Calculated properties

In3Pd2 (#164) by optB88-vdW (remark: without LO-TO splitting) => ω_max(Γ) 169 1/cm